crystal, system, functional, remark, result
amorphous InGaZnO4, "O atom (bonded to 1 In, 1 Ga and 2 Zn; 2.47 Å from the defect) at an O vacancy holding one H (charge -1; as H on metal; the missing O was bonded to 1 Ga and 3 Zn; nearest metals Zn at 1.6 Å, Zn at 1.8 Å, Ga at 1.9 Å, Zn at 2.0 Å and In at 3.4 Å)", r2SCAN, "not checked against measurements; a learned potential made the glass; metals trap two of the electrons, and in HSE06 such forms are almost never as stable as charge +1; without the cell's charged background, about 0.2 eV higher per unit of positive charge; with the core hole its sign may differ", initial-state O 1s binding-energy shift (relative to its element's mean in the defect-free film) 0.60 eV; initial-state O 1s binding-energy shift (relative to the same atom without the defect) -0.11 eV
"stack of HfO2 (monoclinic, (010) orientation) between TiN(001) electrodes with its oxygen content raised by 7.5 atoms/nm²", "O atom (bonded to 1 H at 0.99 Å, 1 Ti at 2.04 Å and 2 Hf at 2.25 to 2.51 Å; bonded to the added H; 2.2 Å into the monoclinic HfO2(010) from the electrode's outer plane) at interstitial H (2.1 Å into the monoclinic HfO2(010) from the electrode's outer plane) in a stack", r2SCAN ΔSCF, atoms' shifts narrowly missed their lab check; one small model of the interface, core-level O 1s binding-energy shift (relative to the same atom without the defect) 1.60 eV
(100) HfF4 surface, "ligand transfer F* + BCl3 → Cl* + BFCl2, which hands Cl to a top Hf atom (originally bonded to 6 F; already with 2 Cl in place of as many F), 1.52 nm² cell", transition-state theory on HSE06-D3(BJ)//r2SCAN+rVV10, r2SCAN+rVV10 missed its lab check on barriers; other bonds change too, "log10 of the rate of crossing the barrier in s⁻¹ (from the gas at 1 Torr, per free site, 150 °C) -3.2; log10 of the rate of crossing the barrier in s⁻¹ (from the gas at 1 Torr, per free site, 250 °C) -2.4; log10 of the rate of crossing the barrier in s⁻¹ (from the gas at 1 Torr, per free site, 350 °C) -1.9; log10 of the rate constant of crossing the barrier in s⁻¹ (from the adsorbed state, 150 °C) 4.0; log10 of the rate constant of crossing the barrier in s⁻¹ (from the adsorbed state, 250 °C) 5.4; log10 of the rate constant of crossing the barrier in s⁻¹ (from the adsorbed state, 350 °C) 6.3"
individual Pt adatom at the Rh(111) B-step with triangular microfacets, -, r2SCAN+rVV10, this method missed its lab check on metal adatoms; the slab's magnetism may be an artefact, "adsorption energy at the step's foot, from the free atom (negative if bound) -5.953 eV"
monoclinic HfO2, "nearest-neighbor Ta(Hf)–In(Hf) pair, charge +1, spin 1/2, about C1 symmetry, nucleus: O with 3 Hf at 2.04 to 2.19 Å, 2.7 Å from the atom with the most spin", r2SCAN on HSE06 geometries, -, net spin on the atom (in its Voronoi cell) 0.084 electrons
amorphous InGaO_x (In/Ga = 1/1), "O atom (bonded to 1 In and 2 Ga; 2.60 Å from the defect) at an O vacancy (charge +2; the missing O was bonded to 1 In and 2 Ga; nearest metals Ga at 1.8 Å, Ga at 2.3 Å, In at 2.5 Å, In at 3.1 Å and In at 3.4 Å)", r2SCAN, such values missed their lab check; a learned potential made the glass, quadrupole coupling C_Q of ¹⁷O 5.33 MHz; field-gradient asymmetry η 0.04
hexagonal GaN, "nearest-neighbor S(N)–Mn(Ga) pair, charge 0, spin 5/2, about Cs symmetry, nucleus: Ga with 4 N at 1.90 to 1.96 Å, 3.22 Å from the atom with the most spin, mean of 2 alike", PBEsol on HSE06 geometries, -, quadrupole coupling eQVzz/h of ⁶⁹Ga -11.0 MHz; net spin on the atom (in its Voronoi cell) 0.015 electrons
beta-Ga2O3, "nearest-neighbor Si(Ga)–Li(Ga) pair, charge 0, spin 1/2, on the Ga site with 4 O at a mean 1.84 Å and the Ga site with 4 O at a mean 1.84 Å, about C1 symmetry, nucleus: Ga with 4 O at 1.83 to 1.86 Å, 3.3 Å from the atom with the most spin", r2SCAN on HSE06 geometries, -, quadrupole coupling eQVzz/h of ⁶⁹Ga 16.1 MHz; net spin on the atom (in its Voronoi cell) -0.002 electrons
Si4O5N2 on Si(001), "N vacancy (charge +1; 1.6 Å into the amorphous Si4O5N2 from the interface; nearest its centre are Si at 1.5 Å, Si at 1.6 Å and N at 2.5 Å) in a stack", PBEsol on HSE06 geometries, atoms' shifts narrowly missed their lab check; one small model of the interface, "initial-state N 1s binding-energy shift caused by the defect (one atom 2.9 Å from the defect's centre) 0.26 eV; initial-state Si 2p binding-energy shift caused by the defect (one atom 3.0 Å from the defect's centre, the lower in value of 2 sorts there) 0.32 eV; initial-state Si 2p binding-energy shift caused by the defect (one atom 3.0 Å from the defect's centre, the higher in value of 2 sorts there) 1.19 eV; initial-state N 1s binding-energy shift caused by the defect (one atom 3.0 Å from the defect's centre) 0.27 eV; initial-state Si 2p binding-energy shift caused by the defect (one atom 3.1 Å from the defect's centre, the lower in value of 2 sorts there) 0.36 eV; initial-state Si 2p binding-energy shift caused by the defect (one atom 3.1 Å from the defect's centre, the higher in value of 2 sorts there) 0.46 eV"
the second intermediate in the aqueous cleavage of the Si-O bond of Si(OSiH3)(OH)F-OSiH3 (a cluster model of SiO2) by F⁻ with NH4⁺, "3 further explicit waters, etchant at 1 mol/L, its parts already together, associative path; at this point: adduct", ωB97M-V/SMD//B3LYP-D4, -, Si-O Wiberg bond order (bond to the leaving group) 0.36; intrinsic atomic orbital charge on the central Si 1.97 e; intrinsic atomic orbital charge on the leaving O -0.85 e
amorphous In-Zn oxide (In:Zn = 5:1), "In atom (bonded to 5 O; to 6 O without the defect; 3.64 Å from the defect) at an O vacancy holding two H (charge 0; as two H on metals; the missing O was bonded to 3 In; nearest metals In at 1.8 Å, In at 2.2 Å, In at 2.3 Å, In at 3.1 Å and In at 3.3 Å)", r2SCAN, "such values missed their lab check, which had only other elements; a learned potential made the glass; includes a lasting rearrangement of the glass", quadrupole coupling C_Q of ¹¹⁵In 203 MHz; field-gradient asymmetry η 0.12
corundum (Al2O3), "nearest-neighbor C(O)–C(Al) pair, charge 0, spin 1/2, about C1 symmetry, nucleus: O with 1 C at 1.36 Å and 3 Al at 1.93 to 2.23 Å, 2.36 Å from the atom with the most spin", PBEsol on HSE06 geometries, -, isotropic ¹⁷O hyperfine coupling a -13.9 MHz; axial ¹⁷O hyperfine coupling b (A∥ = a + 2b) -4.95 MHz; quadrupole coupling eQVzz/h of ¹⁷O -8.19 MHz; net spin on the atom (in its Voronoi cell) 0.022 electrons